Calculated properties

When Hg5SSe4 (R3m, #160) is calculated with PET-MAD-S 1.6 (machine-learned potential), the enthalpy of formation is -0.2 eV atom⁻¹. When a sheet of Ge4S2SeTe (Pm) (1 layer) is calculated with DFT (LDA), the enthalpy of formation is -0.2 eV atom⁻¹. When a sheet of Cu2WS2Se2 (Fmm2) (1 layer) is calculated with PBE+D3(BJ) (remark: doubtful: differences from other cells or methods may come from unequal k-meshes, smearings or other settings), the average electron effective mass is 1.17 m_e. When Cu3Ag2Ni (C2/m, #12) is calculated with PET-OMat-S (machine-learned potential), the lowest zone-center optical phonon frequency (negative if imaginary) is 88.27 cm^-1. We ran DFT-PBEsol on a (111)-oriented surface of Cu2Co (Fm-3m, #225) (t_film = 6.4 Å) (remark: doubtful: the cells may differ in a second way, such as a distortion that only some of them made, so their differences needn't come from the stated change) and found that its vacuum work function is 3.7 eV. We ran DFT-PBE on Zr2HgCdS6 (R32, #155) and found that its average electron effective mass is 0.43 m_e. When the Sb(Zn) defect (site 2 of 2) in ZnCdTe2 (P1, #1) (on 1 of 8 sublattice sites) is calculated with r²SCAN+rVV10, the calculated largest energy gap near the Fermi level is 0.594 eV and the calculated E_gap (HOMO-LUMO) is 0.594 eV. When the neutral V(N) defect in HfN (I4/mmm, #139) (32-atom simulation cell, -1% equibiaxial strain parallel to (001)) is calculated with DFT-PBEsol, the mean outward displacement of first-shell atoms from the defect site is -0.002 Å and the largest displacement magnitude among host-lattice atoms is 0.023 Å.